LiGe2N3(1 1 0) surface [Cmc21, no. 36] (4.8 Å film) was studied in GGA-PBEsol, where its γ_surf equals 1.5 J m-2. Within DFT-LDA, Rh3Al(0001) surface [P63/mmc, no. 194] (6.5 Å film) is found to have a D(E) averaged from about 0.2 eV below to about 0.2 eV above E_F of 1.353 states/eV per atom.